Simulation summary

Formula  Space group  System  Functional  Specific surface energy [J m-2]
NbV5Hg2  P-4m2  (210) surface  DFT-r2SCAN  2.0
rock-salt SnTe  Fm-3m  (210) surface  r2SCAN+rVV10  0.4